TiCoGe in F-43m; r2SCAN meta-GGA; volume: 14.8 Å³ per atom